Simulation summary

Crystal & Space group & System & Functional & Remark & Result \\
\hline
indium gallium oxide (amorphous, 2 In per 1 Ga) & - & O atom (bonded to 3 In; 2.95 Å from the defect) at an O vacancy holding two H (charge 0; as two H on metals; the missing O was bonded to 1 In and 2 Ga; nearest metals Ga at 2.0 Å, Ga at 2.1 Å, In at 2.4 Å, In at 2.9 Å and Ga at 3.6 Å) & LAK on r2SCAN geometries & such values missed their lab check; a learned potential made the glass & ¹⁷O quadrupole coupling constant (C_Q) 4.21 MHz \\
4H-silicon carbide & - & Be–Be defect pair (Be$_{\mathrm{Si}}$–Be$_{\mathrm{Si}}$), 4H polytype, charge -1, spin 1/2, on the hexagonal site of Si and the hexagonal site of Si, about C1 symmetry, nucleus: Be with 3 C at 1.73 to 1.89 Å, part of the defect, 2.17 Å from the atom with the most spin & HSE06 hybrid DFT & - & A$_{iso}$(⁹Be) 3.65 MHz; axial component b of the beryllium-9 hyperfine tensor (A∥ = A$_{iso}$ + 2b) -1.79 MHz; beryllium-9 nuclear quadrupole coupling constant (NQCC) 1.38 MHz; EFG asymmetry (V$_{xx}$ − V$_{yy}$)/V$_{zz}$ 0.77; spin density integrated over the atom's Voronoi cell 0.071 electrons; s-projected spin magnetization within the atom's PAW sphere -0.002 electrons \\
a 4-atom Zn cluster on Si(100)-(2×1), with one H on each dimer atom & - & unreacted with the surface & HSE06+D3(BJ)//r2SCAN+rVV10 & the same calculation in r2SCAN+rVV10 missed its lab check & E$_{upright}$/heaped − E$_{flat}$ -0.03 eV \\
initially clean Rh(111) after adsorption of 5.4 N atoms per nm² & - & reaction N(g) → N(surface), in-plane supercell area: 0.75 nm2 & rev-vdW-DF2//r2SCAN+rVV10 & r2SCAN+rVV10 missed its lab check; r2SCAN+rVV10's magnetism here may be an artefact & average reaction energy from zero to this coverage -5.50 eV \\
free-standing wurtzite (P6_3mc) AlN(10-10) slab with 6 cation layers & - & 3×2, bare, 1 La for Al per cell (92 Å²), dopants in the topmost cation layer & one-shot HSE06 on r2SCAN+rVV10 orbitals and geometries & the same calculation in r2SCAN+rVV10 missed its lab check & segregation energy relative to the film center (negative if favorable) -4.223 eV per La \\
the gas-phase abstraction ZrCl4 + GeH3 → ZrCl3 + GeH3Cl & - & - & PW6B95-D3(BJ)//ωB97X-D3(BJ) & the same calculation in ωB97M-V missed its lab check on transition metals' reaction enthalpies & 298 K reaction enthalpy 66.9 kJ/mol \\
tantalum disilicide (TaSi$_2$) & P6$_2$22, hexagonal & bound H–vacancy pair, with the vacancy on the Si site, & r2SCAN meta-GGA & not checked against measurements & log10 of the vacancy concentration per host atom required to trap 50% of the H at 100 °C -14.0; log10 of the vacancy concentration per host atom required to trap 50% of the H at 400 °C -8.1; log10 of the vacancy concentration per host atom required to trap 50% of the H at 800 °C -5.3 \\
4H-SiC (P63mc) with Pb on 6.25% of the C sites (3.0×10²¹ cm⁻³) & - & periodic array of neutral dopants, site beside 4 Si (hexagonal), at the undoped r2SCAN lattice, site symmetry 3m, no spin-orbit coupling & HSE06 on r2SCAN geometries & not checked against measurements & calculated bandgap of the undoped material 3.137 eV \\
a (110) superlattice of perovskite SrTiO3 and CaTiO3 & - & 1 and 3 cation planes in turn, stress-free, space group Pcc2, pseudocubic axes a ≤ b & r2SCAN+rVV10 & not checked against measurements; the cell is polar, so this may be a frozen ferroelectric's response; omits the quantum motion that keeps real SrTiO3 non-polar & point-charge polarization with formal ionic charges 23.7 μC cm⁻² \\
aqueous SiF$_3$-OSi(NH$_2$)$_3$ + H$_3$PO$_4$ reaction (Si–O cleavage, silicon oxynitride cluster model) & - & with 3 extra explicit water molecules and 1 M etchant, via an associative route & LC-ωPBE-D3(BJ)/SMD//B3LYP-D4 & this method missed its lab check; no saddle was found, so a constrained structure stands in for it & Gibbs energy of activation Δ‡G for TS1 measured from the isolated reactants (formation of the Si-O bond, 25 °C) 0.5 kJ/mol \\
clean Ir(111) & - & ordered monolayer of C6H6O (R-OH → RO* + ½ H2, R = phenyl), 2-molecule cell, 5.24 molecules/nm² & optB88-vdW on rev-vdW-DF2 geometries & not checked against measurements; a thicker slab probably binds a little more strongly & reaction energy per molecule relative to the uncoated surface and gas-phase molecules (negative = favorable) -0.34 eV \\
cadmium telluride (CdTe) & F-43m, cubic & tensile loading in the [211] direction, uniaxial stress state & r2SCAN meta-GGA & - & dilatation at 1% applied strain in tension 0.3 %; dilatation at 2.5% applied strain in tension 0.8 %; dilatation at 5% applied strain in tension 1.6 %; dilatation at 7.5% applied strain in tension 2.4 %; dilatation at 10% applied strain in tension 3.1 %; dilatation at 12.5% applied strain in tension 4.0 % \\
amorphous Ga-Zn oxide (Ga:Zn = 2:1) & - & O atom (bonded to 1 Ga and 3 Zn; 2.85 Å from the defect) at an O vacancy holding two H (charge +2; as one H on metal and a hydroxyl; the missing O was bonded to 2 Ga and 2 Zn; nearest metals Ga at 1.9 Å, Zn at 1.9 Å, Ga at 2.4 Å, Zn at 2.5 Å and Zn at 3.3 Å) & HSE06 on r2SCAN geometries & such values missed their lab check; a learned potential made the glass & ¹⁷O quadrupole coupling constant (C_Q) 1.80 MHz \\
hydroxylated (-111) face of monoclinic-phase HfO$_2$ bearing 2.3 terminal and 2.3 bridging OH groups per square nanometer & - & N atom (bonded to 2 C and Si, and to Hf of the surface; one of 2 alike) of intact adsorbed SiH2(NEt2)2, θ = 0.57 nm⁻² & PBEsol ΔSCF on r2SCAN+rVV10 geometries & not checked against measurements & core-level N 1s binding-energy shift relative to N bonded to 2 C and Si in gaseous SiH2(NEt2)2 -0.72 eV \\
amorphous SiO$_2$ with 4.1 OH/nm² & - & band of the rock of CH3 bonded to Si (mixed with the antisymmetric Si-C stretch of CH3 bonded to Si; the 3rd highest in wavenumber of 3 such; one mode per cell) at the reacting site after the step O-H* + SiMe3(NEt2) → O-SiMe2(NEt2)* + CH4, slab model with a cell area of 1.5 nm² & r2SCAN+rVV10 & such values missed their lab check in r2SCAN+rVV10; one small patch, and a learned potential made the glass; the product may have lower forms & band position (harmonic approximation) 684 1/cm; harmonic freq. (deuterated, H → D) 548 1/cm \\
reaction Ru(PhEt)* + O* → Ru* + cyclo[C(CH2CH3)CH(O)CHCHCHCH]* on Ru(10-11) & - & PhEt: ethylbenzene & r2SCAN+rVV10//rev-vdW-DF2 & the same calculation in rev-vdW-DF2 missed its lab check; the saddle is only one stage's, and another may be higher; DFT didn't follow the whole path & activation barrier from reactants adsorbed at infinite separation 2.44 eV \\
gallium zinc oxide (amorphous, 1 Ga per 2 Zn) & - & Zn atom (neighbours O at 1.83, 1.88 and 1.94 Å; nearest metal Zn at 2.87 Å), quenched structure 4, no defects & r2SCAN meta-GGA & not checked against measurements; a learned potential made the glass & initial-state Zn 1s core-level binding energy shift relative to the Zn average in the defect-free film 0.51 eV \\
reaction 2/3 Rh(s) + Rh(hfac)(CO)2(g) → 5/3 RhF3(s) + 5 C(s) + 2 CO2(g) + HF(g) & - & hfac: hexafluoroacetylacetonate & r2SCAN+rVV10//rev-vdW-DF2 & this method missed its lab check, putting depositions too far uphill & reaction energy (electronic) -3.15 eV; reaction free energy at 200 °C with each gas at 1 bar -4.04 eV; reaction free energy at 300 °C with each gas at 1 bar -4.20 eV; reaction free energy at 400 °C with each gas at 1 bar -4.36 eV \\
gallium nitride (GaN) & P6$_3$mc, hexagonal & nitrogen recoil atom, wurtzite, PKA bonded to 4 Ga, 192-atom supercell at 0 K, recoil direction [0.19 0.81 -1 0.17], 14° from the direction to a bonded neighbor, impact parameter 0.5 Å with the Ga atom 1.9 Å ahead & r2SCAN molecular dynamics & not checked against measurements; from the kinematics of one head-on collision with a free atom & minimum hydrogen ion kinetic energy to reach the recoil threshold for any stable defect 78.6 eV; minimum helium ion kinetic energy to reach the recoil threshold for any stable defect 28.5 eV; minimum boron ion kinetic energy to reach the recoil threshold for any stable defect 20.0 eV; minimum fluorine ion kinetic energy to reach the recoil threshold for any stable defect 20.2 eV; minimum argon ion kinetic energy to reach the recoil threshold for any stable defect 25.6 eV; minimum arsenic ion kinetic energy to reach the recoil threshold for any stable defect 37.1 eV \\
bare TiN(100) & - & ordered monolayer of the thiol C6HF5S (R-SH → RS* + ½ H2, R = pentafluorophenyl) & optB88-vdW on rev-vdW-DF2 geometries & not checked against measurements; a small difference, which magnifies errors & grafting energy per additional molecule between grafting densities of 2.80 and 3.20 nm⁻² (negative = favourable) -1.5 eV; grafting energy per additional molecule between grafting densities of 3.20 and 3.74 nm⁻² (negative = favourable) -1.9 eV \\
MoCl5 adsorbed on bare wurtzite ZnO(10-10) & - & coverage 0.75 per nm², intact & r2SCAN+rVV10 & a bond of the surface opens & surface preparation energy (distortion to the adsorption geometry) 4.69 eV; E(adsorbate in adsorbed geometry) − E(relaxed free adsorbate) 4.35 eV; interaction energy between the deformed adsorbate and the deformed surface -12.79 eV; change in nonlocal dispersion energy on adsorption -0.66 eV; change in vibrational zero-point energy (ZPE) due to adsorption 0.04 eV; highest normal-mode wavenumber of the adsorbate in the harmonic approximation 652 1/cm \\
clean Mo(110) & - & band of the bend of CH bonded to two C and Co (mixed with the C-C stretch of CH bonded to two C and Co; the highest in wavenumber of 6 such; 2 modes per cell) at the reacting site after the step CoCp(CO)2 → Co(C5H5)(CO)* + CO*, slab model with a cell area of 1.1 nm² & r2SCAN+rVV10 & the product may have lower forms & weight of the assigned motion in the band 59 % \\
niobium diboride (NbB$_2$) & P6/mmm, hexagonal & Ti-on-Nb substitution (Ti$_{\mathrm{Nb}}$) & r2SCAN meta-GGA & - & q$_{Bader}$(Ti) 1.52 e; local magnetic moment on Ti 0 Bohr magnetons; relaxation volume -2.0 Å³; shortest Ti-B interatomic distance 2.42 Å; shortest Ti-Nb interatomic distance 3.10 Å \\
the reaction Co(CO)3(NO)* → Co(CO)2(NO)* + CO* on Co/Si-terminated CoSi(100) precovered with 13.7 Si per nm² & - & 1.17 nm² cell & harmonic transition-state theory on optB88-vdW//rev-vdW-DF2 & the same calculation in rev-vdW-DF2 missed its lab check on clean surfaces' barriers; may be too fast, as any rise to the separated fragments isn't counted & log10 of the probability of reaction per surface impingement from the gas at 300 °C 0.0 \\